{"compound": "bare, unpassivated (100) TiN", "system": "O atom (bonded to C; O-C 1.15 Å) of intact adsorbed W(CO)6, coverage 0.86 per nm²", "method": "r2SCAN on r2SCAN+rVV10 geometries", "remark": "a charge-transfer final state, so the main line may lie higher", "Bader charge of O (with the core hole, counting its charge) [e]": -0.74, "adsorbate's gain of Bader electrons with the core hole (which overstates the charge transfer)": 0.96}
{"compound": "oxidative attack of Cl2 on the Ge–Si bond of the GeH2(SiH3)–SiH3 cluster model of SiGe in water", "system": "3 further explicit waters, etchant at 1 mol/L, one-step oxidation", "method": "PBE0-D3(BJ)/SMD//B3LYP-D4", "remark": "this method missed its lab check; ωB97M-V's barriers for Ge and SiGe are far above those from measured etch rates", "Gibbs energy barrier at 25 °C (largest rise from the reactants or any minimum reached first) [kJ/mol]": 80.1, "log10 of the Eyring rate per bond in s⁻¹ (25 °C, 1 mol/L of etchant)": -1.2}
{"compound": "the gas-phase reaction MoOF4 + HOSiH2OSiH2OH → Mo(OSiH2OSiH2OH)(OH)F4", "system": "second reactant: a molecular model of a pair of neighbouring silanols; surface modeled: silica", "method": "transition-state theory with Eckart tunneling on PBE0-D3(BJ)//ωB97X-D3(BJ) (ωB97X-V for some structures)", "remark": "not checked against measurements; a proton relay through the neighboring OH wasn't searched, and can be far lower", "log10 of the rate constant in cm³ molecule⁻¹ s⁻¹ (100 °C, high-pressure limit)": -25.7, "log10 of the rate constant in cm³ molecule⁻¹ s⁻¹ (200 °C, high-pressure limit)": -23.7, "log10 of the rate constant in cm³ molecule⁻¹ s⁻¹ (300 °C, high-pressure limit)": -22.3, "log10 of the rate constant in cm³ molecule⁻¹ s⁻¹ (400 °C, high-pressure limit)": -21.3}
{"compound": "quartz (silica)", "space_group": "#154", "system": "Al_Si-F_O, charge +1, spin 1/2, about C1 symmetry, nucleus: Si with 4 O at 1.60 to 1.63 Å, 3.65 Å from the atom with the most spin", "method": "r2SCAN on HSE06 geometries", "remark": "HSE06, which gave the structure, may spread the hole too far; the isotropic part lacks core polarization", "isotropic ²⁹Si hyperfine coupling a [MHz]": 14.1, "axial ²⁹Si hyperfine coupling b (A∥ = a + 2b) [MHz]": -0.33}
{"compound": "gas-phase dissociation TaCpCl4⁺ → TaCl4 + Cp⁺", "method": "ωB97M-V//ωB97X-D3(BJ)", "remark": "not checked against measurements", "dissociation energy at 0 K [eV]": 1.95}
{"compound": "CuAl2 (copper dialuminide)", "space_group": "#140", "system": "I_i defect, under 1 bar each of HI and H2, if no compound forms", "method": "r2SCAN meta-GGA", "remark": "not checked against measurements; the small cell strains the interstitial, raising its energy", "log10 of the solubility in I atoms per host atom (100 °C)": -68.7, "log10 of the solubility in I atoms per host atom (400 °C)": -40.2, "log10 of the solubility in I atoms per host atom (800 °C)": -26.9}
{"compound": "the reaction Ti(CH3C(CH3)O)* → Ti* + CH3C(CH3)O* on Al-terminated Al3Ti(110)", "method": "harmonic transition-state theory on rev-vdW-DF2", "remark": "this method missed its lab check on barriers", "log10 of the forward rate constant in s⁻¹ (200 °C)": -3.0, "log10 of the forward rate constant in s⁻¹ (300 °C)": -0.3, "log10 of the forward rate constant in s⁻¹ (400 °C)": 1.7, "log10 of the backward rate constant in s⁻¹ (300 °C, per site at unit coverages)": 8.9}
{"compound": "bare CoSi2(111), ending in a Si-Co-Si trilayer", "system": "Si atom (bonded to 2 Cl, and to Co and Si of the surface) of intact adsorbed SiCl2, coverage 0.91 per nm²", "method": "r2SCAN ΔSCF on r2SCAN+rVV10 geometries", "remark": "not checked against measurements", "core-level Si 2p3/2 binding-energy shift (relative to Si bonded to 2 Cl in gaseous SiCl2, after adding the adsorbate-free surface's work function) [eV]": -3.24, "initial-state part of the Si 2p3/2 shift (relative to Si bonded to 2 Cl in gaseous SiCl2, after adding the adsorbate-free surface's work function) [eV]": 0.47, "final-state (screening) part of the Si 2p3/2 shift (relative to Si bonded to 2 Cl in gaseous SiCl2, after adding the adsorbate-free surface's work function) [eV]": -3.71}